DFT results

We ran LAK on r²SCAN geometries on an O atom (bonded to 3 In; 2.99 Å from the defect) at interstitial H (charge -1; as H on metal; nearest metals Ga at 1.6 Å, In at 2.8 Å, In at 3.1 Å, In at 3.3 Å and Ga at 3.3 Å) in amorphous In-Ga-Zn-O (In:Ga:Zn = 4:1:1) (remark: such values missed their lab check; a learned potential made the glass; usually not the lowest form at this charge) and found that its ¹⁷O NMR quadrupolar coupling parameter C_Q is 5.76 MHz.
When an O atom (bonded to 2 Ga and 1 Zn; 3.68 Å from the defect) at interstitial H (charge -1; as a hydroxyl; nearest metals Ga at 2.3 Å, Ga at 2.4 Å, Ga at 2.6 Å, Zn at 2.7 Å and Ga at 3.1 Å) in amorphous Ga-Zn-O with Ga:Zn = 5:1 is calculated with HSE06 on r²SCAN geometries (remark: such values missed their lab check; a learned potential made the glass; metals trap two of the electrons), the ¹⁷O NMR quadrupolar coupling parameter C_Q is -3.07 MHz.
We ran HSE06 on r²SCAN geometries on an O atom (bonded to 2 In and 2 Zn; 3.98 Å from the defect) at interstitial H (charge +1; as a hydroxyl; nearest metals Zn at 2.4 Å, Zn at 2.5 Å, Zn at 2.5 Å, In at 2.8 Å and Zn at 2.9 Å) in amorphous In-Zn-O with In:Zn = 2:1 (remark: such values missed their lab check; a learned potential made the glass) and found that its ¹⁷O NMR quadrupolar coupling parameter C_Q is 2.17 MHz.
We ran LAK on r²SCAN geometries on an O atom (bonded to 2 Ga and 1 Zn; 3.04 Å from the defect) at an O vacancy holding one H (charge -1; as H on metal; the missing O was bonded to 2 Ga and 1 Zn; nearest metals Ga at 1.2 Å, Ga at 1.8 Å, Zn at 2.1 Å, Ga at 3.4 Å and Ga at 3.7 Å) in amorphous Ga-Zn-O with Ga:Zn = 1:1 (remark: such values missed their lab check; a learned potential made the glass; metals trap two of the electrons) and found that its ¹⁷O NMR quadrupolar coupling parameter C_Q is 6.05 MHz.
When an O atom (bonded to 1 In, 1 Ga and 2 Zn at 1.90 to 2.28 Å) in amorphous In-Ga-Zn-O (In:Ga:Zn = 5:1:6) (melt-quench model no. 5, without defects) is calculated with DFT (r2SCAN) (remark: such values missed their lab check; a learned potential made the glass; the sign means little, as η is near 1), the ¹⁷O NMR quadrupolar coupling parameter C_Q is 1.88 MHz and the η (EFG) is 0.93.
When an O atom (bonded to 3 In and 1 Zn; 2.56 Å from the defect) at an O vacancy holding one H (charge +1; as H on metal; the missing O was bonded to 1 In, 1 Ga and 2 Zn; nearest metals Ga at 1.9 Å, Zn at 2.3 Å, In at 2.5 Å, Zn at 2.6 Å and Ga at 3.2 Å) in amorphous In-Ga-Zn oxide (In:Ga:Zn = 3:2:1) is calculated with DFT (r2SCAN) (remark: such values missed their lab check; a learned potential made the glass; includes a lasting rearrangement of the glass), the ¹⁷O NMR quadrupolar coupling parameter C_Q is -2.96 MHz and the η (EFG) is 0.28.
We ran DFT (r2SCAN) on an O atom (bonded to 4 In at 2.12 to 2.21 Å) in amorphous In-Ga-Zn-O (In:Ga:Zn = 10:1:1) (melt-quench model no. 6, without defects) (remark: such values missed their lab check; a learned potential made the glass) and found that its ¹⁷O NMR quadrupolar coupling parameter C_Q is 2.10 MHz and its η (EFG) is 0.71.
We ran DFT (r2SCAN) on an O atom (bonded to 2 Ga and 1 Zn; 3.32 Å from the defect) at an O vacancy (charge 0; the missing O was bonded to 2 Ga and 1 Zn; nearest metals Zn at 1.3 Å, Ga at 1.6 Å, Ga at 2.8 Å, Ga at 3.2 Å and Ga at 3.5 Å) in amorphous Ga-Zn-O with Ga:Zn = 2:1 (remark: such values missed their lab check; a learned potential made the glass; includes a lasting rearrangement of the glass) and found that its ¹⁷O NMR quadrupolar coupling parameter C_Q is 3.25 MHz and its η (EFG) is 0.40.
We ran LAK on r²SCAN geometries on an O atom (bonded to 1 In and 2 Ga; 2.38 Å from the defect) at interstitial H (charge -1; as H on metal; nearest metals Ga at 1.8 Å, In at 1.9 Å, In at 3.0 Å, In at 3.6 Å and In at 3.7 Å) in amorphous In-Ga oxide (In:Ga = 1:1) (remark: such values missed their lab check; a learned potential made the glass; usually not the lowest form at this charge; includes a lasting rearrangement of the glass) and found that its ¹⁷O NMR quadrupolar coupling parameter C_Q is 6.18 MHz.
We ran LAK on r²SCAN geometries on an O atom (bonded to 2 In and 2 Zn; 2.87 Å from the defect) at an O vacancy (charge +2; the missing O was bonded to 2 In and 2 Zn; nearest metals Zn at 2.2 Å, In at 2.5 Å, In at 2.6 Å, Zn at 2.7 Å and Zn at 3.1 Å) in amorphous In-Zn oxide (In:Zn = 1:2) (remark: such values missed their lab check; a learned potential made the glass) and found that its ¹⁷O NMR quadrupolar coupling parameter C_Q is 4.93 MHz.
When an O atom (bonded to 3 In and 1 Ga; to 3 In, 1 Ga and 1 Zn without the defect; 3.53 Å from the defect) at an O vacancy holding two H (charge +2; as one H on metal and a hydroxyl; the missing O was bonded to 1 In, 2 Ga and 1 Zn; nearest metals Ga at 1.7 Å, Zn at 2.0 Å, In at 2.2 Å, Ga at 2.9 Å and In at 3.8 Å) in amorphous In-Ga-Zn-O (In:Ga:Zn = 2:1:1) is calculated with HSE06 on r²SCAN geometries (remark: such values missed their lab check; a learned potential made the glass), the ¹⁷O NMR quadrupolar coupling parameter C_Q is 2.27 MHz.
When an O atom (bonded to 2 Ga and 2 Zn; 3.25 Å from the defect) at an O vacancy (charge +2; the missing O was bonded to 1 Ga and 3 Zn; nearest metals Zn at 1.7 Å, Ga at 2.3 Å, Ga at 2.6 Å, Zn at 2.8 Å and Zn at 2.8 Å) in amorphous In-Ga-Zn-O (In:Ga:Zn = 1:3:6) is calculated with LAK on r²SCAN geometries (remark: such values missed their lab check; a learned potential made the glass; includes a lasting rearrangement of the glass), the ¹⁷O NMR quadrupolar coupling parameter C_Q is -2.30 MHz.
We ran DFT (r2SCAN) on an O atom (bonded to 2 In and 2 Ga at 1.91 to 2.36 Å) in amorphous In-Ga-O with In:Ga = 1:5 (melt-quench model no. 4, without defects) (remark: such values missed their lab check; a learned potential made the glass; the sign means little, as η is near 1) and found that its ¹⁷O NMR quadrupolar coupling parameter C_Q is -1.61 MHz and its η (EFG) is 0.90.
When an O atom (bonded to 1 In, 1 Ga and 1 Zn; 2.52 Å from the defect) at an O vacancy (charge +2; the missing O was bonded to 2 In and 1 Ga; nearest metals In at 2.3 Å, Ga at 2.7 Å, In at 2.8 Å, Ga at 3.1 Å and Ga at 3.3 Å) in amorphous In-Ga-Zn oxide (In:Ga:Zn = 1:4:1) is calculated with LAK on r²SCAN geometries (remark: such values missed their lab check; a learned potential made the glass; the sign means little, as η is near 1), the ¹⁷O NMR quadrupolar coupling parameter C_Q is 4.01 MHz.
We ran LAK on r²SCAN geometries on an O atom (bonded to 3 In and 1 Zn; 2.67 Å from the defect) at an O vacancy with one H 2.4 Å away (charge -1; as H on metal; the missing O was bonded to 3 In and 1 Ga; the metals nearest to the vacant site are Ga at 1.4 Å, In at 1.9 Å, In at 2.1 Å, In at 2.5 Å and Ga at 3.4 Å) in non-crystalline InGaZnO₄ (remark: such values missed their lab check; a learned potential made the glass; it may ionize in a larger cell; metals trap two of the electrons, and in HSE06 such forms are almost never as stable as charge +1) and found that its ¹⁷O NMR quadrupolar coupling parameter C_Q is 1.48 MHz.
When an O atom (bonded to 2 In and 1 Ga; 3.69 Å from the defect) at interstitial H (charge +1; as a hydroxyl; nearest metals In at 2.4 Å, In at 2.4 Å, In at 3.0 Å, Ga at 3.1 Å and Ga at 3.1 Å) in amorphous In-Ga-O with In:Ga = 2:1 is calculated with LAK on r²SCAN geometries (remark: such values missed their lab check; a learned potential made the glass; the sign means little, as η is near 1), the ¹⁷O NMR quadrupolar coupling parameter C_Q is 4.42 MHz.